- PdRb2N2O4Cl2 (Cmce): DFT (r2SCAN) calculated minimum direct energy gap 2.047 eV